Simulation summary

| crystal | space group | case | functional | remark | result | experiment |
|---|---|---|---|---|---|---|
| Cu1 Mn3 V4 | #51 | - | r2SCAN | - | volume per atom 12.9 Å3/atom | - |
| Cs5 Pt1 Rb1 Te2 | #6 | - | r2SCAN+rVV10 | - | volume per atom 45.6 Å3/atom | - |
| Ag1 Ga1 Se2 | #115 | - | r2SCAN+rVV10 | - | bulk modulus B_0 61 GPa | Ag1 Ga1 Se2 (chalcopyrite, I-42d): bulk modulus = 59.8 GPa |
| Cd31 Re1 Se8 Te24 | #35 | - | r2SCAN+rVV10 | - | magnetic moment 0.08 μB per atom | - |
| Mg8Hg4Ti8O11 | P-3m1 | - | r2SCAN | - | volume per atom 12.3 Å3/atom | - |
| Fe2PN3 | Cmc21 | - | r2SCAN | - | magnetic moment 0.00 μB per atom | - |
| Ga3 In2 Na5 O10 | #2 | H interstitial | the study of a defect in HSE06 (with r2SCAN+rVV10's lattice and size correction) | - | HSE06 defect acceptor level above the VBM 4.14 eV; deepest defect level from the nearest band edge (HSE06) 0.15 eV; interstitial H donor level below the CBM (HSE06) 0.15 eV; HSE06 ΔE_form(H_i, q = +1) at the top of the valence band with the chemical potential taken from H2 gas -1.42 eV | - |
| In1 Li1 S3 Se1 Zn2 | #31 | - | r2SCAN+rVV10 | - | bulk modulus B_0 57 GPa | - |
| Ni5Mo2TeO14 | R3 | - | r2SCAN+U+rVV10 | the magnetic order is undecided | magnetic moment 0.09 μB per atom | - |
| Ag1 O3 Sb1 | #34 | temperature: 300 | Boltzmann equation in r2SCAN | - | κ_l,avg (300 K, phonon BTE, r2SCAN) 0.75 W m⁻¹ K⁻¹; lowest directional κ_L at 300 K (r2SCAN, phonon BTE) 0.74 W m⁻¹ K⁻¹; highest-to-lowest directional ratio of lattice thermal conductivity κ_l at 300 K obtained by solving the BTE with r2SCAN force constants 1.03; average frequency-normalised phonon linewidth at 300 K (Boltzmann transport, r2SCAN) 7.60 %; proportion of κ_L due to wave-like phonon tunnelling at 300 K (Boltzmann equation, r2SCAN) 61.00 % | - |
| (CO2)(TeF6) | R-3 | - | DD-r2SCANH with spin-orbit coupling | - | theoretical energy band gap 9.20 eV | - |
| Ga1 Hf3 N1 | #63 | neutral N vacancy, N-rich | r2SCAN | - | ΔE_f 4.72 eV | - |
| RbGd2AlTa2O10 | C2/c | - | r2SCAN+rVV10 | - | volumetric mass density 7.52 g/cm³; cohesive energy 7.01 eV/atom | - |
| Cs1 In4 Na3 Te8 | #124 | - | r2SCAN+rVV10 | - | E_form -0.77 eV/atom | - |
| C1 Ca1 Ir2 | #123 | - | r2SCAN | - | volume per atom 18.0 Å3/atom | - |
| N2 Nb1 Sc1 | #194 | (20-21) slab | r2SCAN | - | specific surface energy 2.51 J/m^2 | - |
| DyGaO3 | Ia-3 | - | r2SCAN | - | bulk modulus B_0 167 GPa | - |
| CaNiGe2 | Cmcm | (110) surface | r2SCAN | on (110), next to Ni | r²SCAN barrier height E_b for dissociative chemisorption of gaseous H2 0.29 eV; dissociation barrier of adsorbed H2 (r2SCAN) 0.41 eV; r²SCAN transition state energy for dissociative chemisorption of H2 0.29 eV | - |
| Be1 Ca1 F1 P1 | #166 | - | r2SCAN | - | E_form -2.11 eV/atom | - |
| CuZnScO3 | R3m | - | r2SCAN | - | volume per atom 12.4 Å3/atom | - |
| B1 Be2 O7 P1 Pb1 | #7 | - | r2SCAN | - | volume per atom 10.1 Å3/atom | - |
| TiCoGe2 | Pbam | - | r2SCAN | the magnetic order is undecided | magnetic moment 0.00 μB per atom | - |
| Cl36 Mn1 Na18 V5 | #2 | - | HSE06 | - | volumetric mass density 2.39 g/cm³; E_compound − E_competing phases 25 meV per atom | - |
| N5 Te1 Zr4 | #164 | rich: N | r2SCAN | - | surface energy of the most stable facet and termination in the N-rich limit 0.18 J/m^2; WF of the most easily formed facet in its most stable termination at the nitrogen-rich chemical potential limit 5.55 eV | - |
| Li1 Ni1 O4 V1 | #13 | - | r2SCAN+U | - | elastic shear modulus 72 GPa; Young's modulus 184 GPa | - |
| In2 Se5 Te1 | #160 | - | r2SCAN+rVV10 | - | E_form -0.42 eV/atom | - |
| K2 O4 Os1 | #139 | - | r2SCAN | - | volumetric mass density 5.53 g/cm³; E_compound − E_competing phases 62 meV per atom; cohesive energy 4.54 eV/atom; Fermi-level density of states 0.32 per eV per atom | - |
| C1 N3 Ti5 | #166 | - | r2SCAN | - | E_form -1.54 eV/atom | - |
| Bi2 O3 | #13 | - | r2SCAN+D4 | - | volumetric mass density 9.41 g/cm³ | Bi2 O3 (monoclinic, P21/c): density = 9200 kg/m³, or 9.2 g/cm³ |
| Ca1 Li4 Mo3 O12 | #122 | - | r2SCAN | - | magnetic moment 0.00 μB per atom | - |
| O12 Rb2 Ta2 Te1 W1 | #12 | - | HSE06 | - | magnetic moment 0.00 μB per atom | - |
| Ge2 O6 Si1 | #136 | F interstitial | the study of a defect (r2SCAN, against HSE06's band edges) | - | ΔH_f of the defect at E_F = E_VBM + E_g/2 in its most favorable growth limit 5.86 eV; interstitial incorporation energy of fluorine from its elemental phase, with the Fermi level at the centre of the band gap 3.32 eV | - |